First-principles data

CrZn12 (space group I4/mmm, #139) was studied in r²SCAN, where its ε′(633 nm) equals -8.4 and its imaginary relative permittivity (2nk) at 633 nm equals 37.
Within r²SCAN, Mg7Mn (space group P-6m2, #187) is found to have a manganese site moment of 4.31 Bohr magnetons.
Within r²SCAN, DyNiSb2 (space group P4/nmm, #129) is found to have an average volume of dysprosium atoms by Bader partitioning of 17.1 Å3, an average volume of nickel atoms by Bader partitioning of 14.3 Å3 and an average volume of antimony atoms by Bader partitioning of 28.4 Å3.
SrIn2Ga2 (space group I4/mmm, #139) was studied in r²SCAN, where its interband ε_2 at 0.5 eV equals 52, its interband ε_2 at 0.75 eV equals 37, its interband ε_2 at 1 eV equals 17, its interband ε_2 at 1.25 eV equals 20, its interband ε_2 at 1.5 eV equals 25 and its interband ε_2 at 2 eV equals 20.
Within r²SCAN, BaPd2O3 (space group I41/amd, #141) is found to have a rigidity modulus of 30.1 GPa, an elastic modulus of 82.7 GPa, a Poisson ratio of 0.37, a volumetric mass density of 6.99 g/cm³, a B of 103 GPa and a universal elastic anisotropy (A_U) of 1.8.
Within r²SCAN, Ag2Al3 (space group P-1, #2) is found to have a free-carrier plasma energy without interband screening of 7.44 eV, a smallest eigenvalue of the unscreened plasma frequency tensor of 7.05 eV, a lowest plasmon energy of 14.76 eV, a localized surface plasmon resonance quality factor −ε_1/ε_2 at 633 nm of 1.3, a solar absorptivity of the opaque material of 18 % and a visible light transmission (VLT) through a 10 nm film of 18 %.
Ca2AgSbSe4 (space group P2/m, #10) was studied in r2SCAN+rVV10, where its calculated minimum vertical gap between the valence and conduction bands equals 0.94 eV and its calculated band gap including spin-orbit coupling equals 0.83 eV.
Within r2SCAN with spin–orbit coupling, PdPtS2 (space group Pmmm, #47) is found to have a valence-band spin splitting of 0.00 meV, a valence-band linear Rashba/Dresselhaus spin-splitting coefficient of 0.00 eV Å, a CB spin splitting of 0.00 meV and a spin-splitting coefficient α_CB of 0.00 eV Å.